First-principles data

With PBEsol, we obtain for CdHgMgTe<sub>4</sub>Zn [Aem2] an excess enthalpy over a mechanical mixture of Pmm2 MgCdHg<sub>2</sub>Te<sub>4</sub> and Pmm2 MgCdZn<sub>2</sub>Te<sub>4</sub> of -1.971 meV per atom.